First-principles data

r²SCAN gives cubic Co4 Mg1 Ti3 (Im-3m) a net magnetization of 0.2 Bohr magnetons per atom.
r2SCAN+rVV10 gives orthorhombic LaInO3 a net magnetization of 0.0 Bohr magnetons per atom.
r²SCAN predicts that cubic Ag1 Pd4 Pr1 (F-43m) (remark: 4f moments left out) has a net magnetization of 0.0 Bohr magnetons per atom.
r2SCAN+rVV10 predicts that ScSeS (Cmcm) has a net magnetization of 0.0 Bohr magnetons per atom.
r2SCAN+rVV10 gives tetragonal Co8 Mn1 (I4/mmm) a net magnetization of 2.0 Bohr magnetons per atom.
rev-vdW-DF2 predicts that orthorhombic N2 O1 (Pnma) has a net magnetization of 0.0 Bohr magnetons per atom.
r2SCAN+U predicts that triclinic Ni1 O24 P6 V4 (P-1) has a net magnetization of 0.0 Bohr magnetons per atom.
r2SCAN+rVV10 predicts that hexagonal K1 P1 Sn1 (P6_3mc) has a net magnetization of 0.0 Bohr magnetons per atom.
r²SCAN gives orthorhombic Hf2 Sb1 Sc1 (Cmcm) a net magnetization of 0.0 Bohr magnetons per atom.
GGA-PBEsol gives rhombohedral In2 Mg3 S6 (R3) a net magnetization of 0.0 Bohr magnetons per atom.
r²SCAN predicts that monoclinic K1 La1 Se4 Si1 (P2_1) has a net magnetization of 0.0 Bohr magnetons per atom.
r2SCAN+rVV10 gives hexagonal Au6 K4 S5 (P-62c) a net magnetization of 0.0 Bohr magnetons per atom.